Simulation summary

HSE06-D3(BJ)//r2SCAN+rVV10 with a CCSD(T) cluster correction predicts that the etch step (*CH2)(*O)2SiF + CH3F(g) → (*CH2)(*O)SiF2 + *OCH3 (CH3F breaking the Si-O back bond; CH2 in place of one of the site's O neighbours) on α-cristobalite SiO₂(101) slab terminated by 4.9 single Si–OH groups per nm² of surface (1.63 nm² cell) (remark: not checked against measurements) has a reactant adsorption energy (negative if bound) of -0.40 eV and an E(product) − E(separated reactants) of 0.89 eV.